Computed values

compound & space group & case & functional & remark & theoretical minimum direct energy gap [eV] & experimental value \\
\hline
ordered CdSe0.75Te0.25 & P3m1, No. 156 & ε_biax = +2.4% in the (0001) plane, all other strains zero & DFT-LDA & doubtful: the gap is so narrow that the bands may be crossed or inverted & 0.064 & - \\
YSc2InN4 & P2/m, No. 10 & +1.2% (001) biaxial strain & DFT-LDA & - & 0.701 & - \\
LiZnP & F-43m & +2% biaxial strain in the (001) plane & GW (G0W0@PBE) & - & 1.946 & - \\
ordered PbSi0.5Ge0.5N2 & P3m1, No. 156 & -1% (0001) biaxial strain & HSE06@PBE & - & 2.124 & - \\
ordered SnZr0.5Ti0.5O3 & Pmm2, No. 25 & - & optB88-vdW & - & 1.696 & - \\
YTaBr7Cl & P1, No. 1 & +1.2% (100) biaxial strain & HSE06 hybrid DFT & - & 2.427 & - \\
Mg3S2Se & P-3m1, No. 164 & ε_biax = +2% in the (11-20) plane, all other strains zero & GLLB-SC & - & 4.790 & - \\
tetragonal thallium monosulfide & I4/mcm, No. 140 & - & WC & - & 0.853 & TlS (TlS II, α-NaFeO2 type, R-3m): optical gap 1.0 eV (298 K, metastable high-pressure phase, measured at ambient pressure; approximate, ±0.1 eV, optical absorption) \\